Calculated properties

TASK on r2SCAN geometries run on heavily doped InGaZnO4 (R3m) in which 1.4×10²¹ hafnium atoms per cm³ replace 11.1% of the zinc atoms, crystalline, separate Ga and Zn layers, periodic dopants (q = 0), undoped r2SCAN cell, w/o SOC (remark: the same calculation in HSE06 missed its lab check) finished: Fermi energy EF above the valence-band maximum (VBM) = 4.503 eV, blue shift of the absorption edge = 1.837 eV, m*e,opt = 0.631 mₑ, unscreened plasma frequency = 2.44 eV
ωB97M-V//ωB97X-D3(BJ) run on gaseous SiPh, name: phenylsilicon finished: proportion of Si 3p character in the vertically ionised molecular orbital = 95 %, RMS radius of the orbital vacated by vertical ionization = 1.7 angstrom
PBEsol ΔSCF on r2SCAN+rVV10 geometries run on gaseous 2,2,6,6-tetramethyl-3,5-heptanedione (enol) (Hthd), C atom (bonded to 3 H and C; C-C 1.54 Å; the higher in binding energy of 2 such; one of 2 alike), in the isolated-molecule limit finished: C 1s binding energy (referenced to the vacuum level, calibrated to one measured line) = 290.45 eV, carbon 1s core-electron binding energy shift (ΔCEBE) from C bonded to 4 H in gaseous CH4 = -0.39 eV
harmonic transition-state theory on rev-vdW-DF2 run on H transfer to the surface, SiHOC(CH3)(CHC(CH3)(O))* → SiOC(CH3)(CHC(CH3)(O))* + H*, on Rh(211) (remark: this method missed its lab check on barriers) finished: base-10 logarithm of the per-site reverse rate constant in s⁻¹ at 300 °C and unit coverages = 4.4